DFT results

crystal  space group  theory  result
Fe5CuAl6  Cmmm  DFT-r2SCAN  minimum Fe–Al interatomic distance 2.58 Å; minimum Cu–Al interatomic distance 2.59 Å
BaCu2(PO4)2  P-1  DFT-r2SCAN  effective mass of holes at 10° to the c-axis 15 m_0; hole effective mass at 19° from [110] 36 m_0
Er6Ni2Ga  Immm  DFT-r2SCAN  Er 5d PDOS at EF (states/eV/Er atom) 0.81; Ni 3d PDOS at EF (states/eV/Ni atom) 0.36; Ga 4s PDOS at EF (states/eV/Ga atom) 0.031; Ga 4p PDOS at EF (states/eV/Ga atom) 0.28
RaBr2F8  I-4  DFT-r2SCAN  cell volume per atom 18 Å³/atom